| Formula | Case | Method | Remark | Change in apparent activation energy relative to the clean surface, both measured from the gas phase [eV] |
|---|---|---|---|---|
| the reaction Ru(dmpd)2* → Ru(CH3C(CH)CHC(CH2)CH3)(dmpd)* + H* on Ru(10-15) precovered with 5.9 CO per nm² | 1.69 nm² cell, dmpd: 2,4-dimethylpentadienyl | RPBE//rev-vdW-DF2 | it binds differently on the clean surface | 2.65 |
| Rh(CH2CHCH2)(CO)2* dissociation into Rh(CO)2* and CH2CHCH2* on H-precovered Rh(211) (11.2 H/nm²) | in-plane cell area 1.07 nm² | rev-vdW-DF2 | this method missed its lab check on clean surfaces' barriers; it binds differently on the clean surface; the clean surface's value is doubtful | 1.35 |
| SiH3N(CH3)2* → SiH2N(CH3)2* + H* on the Si-terminated CoSi2(111) surface with 3.6 N(CH3)2/nm² preadsorbed | in-plane cell area 1.12 nm² | r2SCAN+rVV10//rev-vdW-DF2 | the same calculation in rev-vdW-DF2 missed its lab check on clean surfaces' barriers; it binds differently on the clean surface; the clean surface's value is doubtful | 1.08 |
| reaction Mo(CH2CHCH2)Cp(CO)2* → Mo(cyclo[CCHCHCHCH])(CH2CHCH2)(CO)2* + H* on Mo(110) precovered with 11.4 O per nm² | in-plane cell area 1.75 nm² | RPBE//rev-vdW-DF2 | the layer has a lower arrangement that the search missed; the layer rearranges into a higher form than its reference, and a lower one may exist; it binds differently on the clean surface | 4.72 |